First-principles data

rev-vdW-DF2 gives the reaction Ru(CH2CHCHCH2)(PhEt)* → Ru(CH2CHCHCH)(PhEt)* + H* on Ru(0001) precovered with 7.5 O per nm² (1.59 nm² cell, PhEt: ethylbenzene) (remark: this method missed its lab check on clean surfaces' barriers; an adsorbate's ring lies on the surface, and has nearly left its metal; an adsorbed state may be short-lived; the barrier may be far too high, as the path may not begin at the reactant's lowest pose) an activation barrier relative to the adsorbed reactant of 0.83 eV. r2SCAN+rVV10//rev-vdW-DF2 predicts that NH3(ads) → NH2(ads) + H(ads) on Ir(211) at a NH precoverage of 9.1 nm⁻² (1.09 nm² of surface per periodic cell) (remark: the same calculation in rev-vdW-DF2 missed its lab check on clean surfaces' barriers) has an activation barrier relative to the adsorbed reactant of 1.51 eV, a transition-state energy relative to the gas-phase reactant of 0.43 eV and a TS energy shift, covered minus clean surface, gas-referenced of 1.16 eV. optB88-vdW//rev-vdW-DF2 predicts that the elementary step C2H4* → 2CH2* on HfN(100) (Hf/N-terminated) (remark: the same calculation in rev-vdW-DF2 missed its lab check) has an activation barrier relative to the adsorbed reactant of 1.57 eV and a transition-state energy relative to the gas-phase reactant of 0.43 eV. RPBE//rev-vdW-DF2 gives the reaction CH3CH(CH3)OH* → CH3C(CH3)OH* + H* on Mo(110) precovered with 4.5 N(CH3)2 per nm² (1.12 nm² cell) (remark: the layer rearranges into a higher form than its reference, and a lower one may exist; the reactant is unbound in this method, so this means little) an activation barrier relative to the adsorbed reactant of 3.14 eV. rev-vdW-DF2 predicts that the dissociation of adsorbed HCN into adsorbed CH and N on the Al/Ru-terminated RuAl(110) surface (remark: this method missed its lab check) has an activation barrier relative to the adsorbed reactant of 1.43 eV and a transition-state energy relative to the gas-phase reactant of -0.85 eV. RPBE//rev-vdW-DF2 predicts that the reaction Rh(EtCp)(chd)* → Rh(cyclo[C(CHCH3)CHCHCHCH])(chd)* + H* on Rh(100) (chd: 1,3-cyclohexadiene) (remark: the reactant is unbound in this method, so this means little) has an activation barrier relative to the adsorbed reactant of 0.38 eV. RPBE//rev-vdW-DF2 predicts that the reaction Cu(hfac)(cod)* → Cu(cod)* + hfac* on Al-terminated θ-CuAl2(001) precovered with 21.9 Cu per nm² (1.83 nm² cell, cod: 1,5-cyclooctadiene, hfac: hexafluoroacetylacetonate) (remark: the surface itself rearranges; the layer rearranges into a lower form than its reference; an adsorbed state may be short-lived; it may split as it lands; the saddle has no imaginary mode on a rigid slab; counts from the reactant's rearranged layer; the layer is metastable; an earlier saddle may be higher; the reactant is unbound in this method, so this means little) has an activation barrier relative to the adsorbed reactant of 0.25 eV. RPBE//rev-vdW-DF2 predicts that the reaction SiH3CH3* → CH3* + SiH3* on Si-terminated C54-TiSi2(111) precovered with 10.3 CH3 per nm² (1.36 nm² of surface per periodic cell) (remark: the surface itself rearranges; the layer rearranges into a lower form than its reference; the layer has a lower arrangement that the search missed; counts from the reactant's rearranged layer; may include a further rebuilding of the surface; the barrier may be too low, as DFT didn't follow the whole path; the reactant is unbound in this method, so this means little) has an activation barrier relative to the adsorbed reactant of 3.35 eV. r2SCAN+rVV10//rev-vdW-DF2 predicts that the reaction Al(N(CH3)2)(hfac)* → Al(hfac)* + N(CH3)2* on Al/Cu-terminated η2-CuAl(001) (axes b < c < a) (hfac: hexafluoroacetylacetonate) (remark: the same calculation in rev-vdW-DF2 missed its lab check; the saddle has no imaginary mode on a rigid slab) has an activation barrier relative to the adsorbed reactant of 1.49 eV. optB88-vdW//rev-vdW-DF2 gives the elementary step HN(CH3)2* + * → N(CH3)2* + H* on Ni2Al3(10-11) with Al termination (remark: the same calculation in rev-vdW-DF2 missed its lab check) an activation barrier relative to the adsorbed reactant of 0.75 eV and a transition-state energy relative to the gas-phase reactant of -0.62 eV. optB88-vdW//rev-vdW-DF2 gives the Ni(CO)4* → Ni(CO)3* + CO* step on a mixed Al/Ni-terminated NiAl(110) slab carrying 4.3 co-adsorbed CO per nm² beforehand (0.94 nm² of surface per periodic cell) (remark: the same calculation in rev-vdW-DF2 missed its lab check on clean surfaces' barriers; an adsorbed state may be short-lived; it may split as it lands) an activation barrier relative to the adsorbed reactant of 0.01 eV. r2SCAN+rVV10//rev-vdW-DF2 gives the reaction Ti(N(CH3)2)2Cl2* → Ti(CH3NCH2)(N(CH3)2)Cl2* + H* on Al-terminated Al3Ti(110) precovered with 17.1 H per nm² (1.4 nm² of surface per periodic cell) (remark: the same calculation in rev-vdW-DF2 missed its lab check on clean surfaces' barriers; the layer rearranges into a higher form than its reference, and a lower one may exist; the barrier may be far too high, as the path may not begin at the reactant's lowest pose; the search may have missed a lower arrangement of the layer; the barrier may be too low, as DFT didn't follow the whole path) an activation barrier relative to the adsorbed reactant of 1.37 eV.